DFT results

r2SCAN+U run on Ti4O7 (C2/m) finished: electron effective mass at 3° from the normal to the bc plane = 1.9 mₑ, effective mass of electrons at an angle of 3° to the crystallographic c axis = 4.0 mₑ, electron effective mass along [010] = 7.4 mₑ
r2SCAN+rVV10 run on Rb2Ag2PuSe4 (C2/m) finished: electron effective mass along [010] = 2.9 mₑ, electron effective mass m_e* along the a direction = 9.9 mₑ
r2SCAN+rVV10 run on C₁₄H₁₅NO (No. 2) finished: electron effective mass at 2° from the a axis = 1.9 mₑ, electron effective mass at 10° from [011] = 4.0 mₑ, electron effective mass at 6° from [01−1] = 37 mₑ
r²SCAN run on Sr₄Sn₃O₁₀ (No. 139) finished: effective mass of conduction electrons within the a–b plane = 0.29 mₑ, effective mass of electrons along the crystallographic c axis = 0.53 mₑ
r2SCAN+U run on MnTaMoO₆ (No. 102) finished: effective mass of conduction electrons within the a–b plane = 2.0 mₑ
r²SCAN run on calcium metaborate (No. 60) finished: effective mass of electrons along the crystallographic c axis = 0.39 mₑ, electron effective mass along [010] = 0.60 mₑ, electron effective mass m_e* along the a direction = 0.70 mₑ
r2SCAN+U run on SrVF6 (P-1) finished: electron effective mass at 9° from [10−1] = 6.5 mₑ, electron effective mass at 19° from [101] = 8.2 mₑ, effective electron mass along a direction 11° from [010] = 12 mₑ
r²SCAN run on Na₂PmHoS₄ (No. 10) finished: electron effective mass along [010] = 0.51 mₑ, electron effective mass m_e* along the a direction = 0.53 mₑ, conduction-band effective mass normal to the (001) plane = 0.78 mₑ
r2SCAN+U run on CaWSbO₆ (No. 15) finished: electron effective mass m_e* along the a direction = 1.6 mₑ, electron effective mass along [010] = 3.4 mₑ, conduction-band effective mass normal to the (001) plane = 29 mₑ
r²SCAN run on NaCr₃S₅ (No. 12) finished: electron effective mass m_e* along the a direction = 1.5 mₑ, electron effective mass along [010] = 2.0 mₑ, conduction-band effective mass normal to the (001) plane = 8.3 mₑ
r2SCAN+rVV10 run on Ag₂BeSiTe₄ (No. 82) finished: effective mass of conduction electrons within the a–b plane = 0.31 mₑ, effective mass of electrons along the crystallographic c axis = 0.39 mₑ
r²SCAN run on NaCuF₄ (No. 36) finished: electron effective mass m_e* along the a direction = 1.7 mₑ, effective mass of electrons along the crystallographic c axis = 4.3 mₑ, electron effective mass along [010] = 23 mₑ
r2SCAN+rVV10 run on GeSb2Se4 (R-3m) finished: effective mass of conduction electrons within the a–b plane = 0.15 mₑ, effective mass of electrons along the crystallographic c axis = 0.43 mₑ
r2SCAN+U run on Li2CaMnCl6 (R3) finished: effective mass of conduction electrons within the a–b plane = 10 mₑ, effective mass of electrons along the crystallographic c axis = 27 mₑ
r2SCAN+rVV10 run on ScHBr₂ (No. 160) finished: effective mass of conduction electrons within the a–b plane = 2.3 mₑ, effective mass of electrons along the crystallographic c axis = 1.1 mₑ
r²SCAN run on Ba2CuF6 (C2/m) finished: electron effective mass along [010] = 15 mₑ